Computed values

[PBEsol+SOC] NdTlSe2(11-20) surface [#166], d_slab = 4.2 Å (remark: not the ground state): γ_surf = 0.49 J/m2
[PET-MAD-S 1.6 (machine-learned potential)] LaPt4Zn2Al(10-10) surface [#166], d_slab = 3.7 Å: γ_surf = 1.42 J/m2
[HSE06] Pd7InSb2 [I4/mmm], (100) surface, 8.0 Å film (remark: doubtful: it includes the strain energy of another functional's geometry): γ_surf = 1.06 J/m2
[PBEsol] Ba2MgF6 [I4/mmm], (100) surface, 6.0 Å film: γ_surf = 0.58 J/m2